* MgHgI4 (space group P21/m), sheet, 1 layer: PET-OMAD-S+D3(BJ) (machine-learned potential) formation energy -0.82 eV per atom
* LiC6 (space group P6/mmm): DFT-PBEsol volume 8.3 Å³ per atom
* PbSnTe2 (space group P4/mmm), (1 1 0) face, slab thickness = 19.4 Å: DFT-PBE calculated band gap 0.66 eV
* MnFeP2 (space group Pmn21), (0 1 0) face, slab thickness = 5.2 Å: PET-OMat-S (machine-learned potential) surface energy 2.26 J/m²
* CuAg4Al (space group Pm): DFT-PBE volume 16.4 Å³ per atom
* Mg3Zn2CdO6 (space group P31m): SevenNet-0 (machine-learned potential) volume 13.0 Å³ per atom
* HfSn3Se8 (space group P2/m), 2D sheet, 2 monolayers: DFT (LDA) work function 6.00 eV
* Hf2CN (space group P4/mmm): PET-OMAD-S (machine-learned potential) shear modulus (Hill average) 171.0 GPa, Young's modulus (Hill average) 416.6 GPa, energy of mixing from HfN and HfC in the Fm-3m structure -77.86 meV/atom, Poisson's ratio (Hill average) 0.218, longitudinal speed of sound in a polycrystal 5.931 km/s, transverse speed of sound in a polycrystal 3.561 km/s
* LiBiO3 (space group R-3c), (11-20) face, slab thickness = 10.9 Å: DFT-PBE surface energy 0.98 J/m²
* AlN, sheet: revPBE+D3(BJ) highest zone-centre vibration of the computed cell 906.1 cm⁻¹
* ordered In0.75Ga0.25N (space group Cm), (0 1 0) face, slab thickness = 8.6 Å: DFT-PBEsol calculated band gap 0.56 eV
* CuNbO3 (space group R-3c): DFT (r2SCAN) lattice constant a 5.184 Å, lattice constant c 14.22 Å, density 6.156 g/cm³, mean distance to the nearest neighbour 1.983 Å, mean distance from Cu to its 3 nearest neighbours 1.978 Å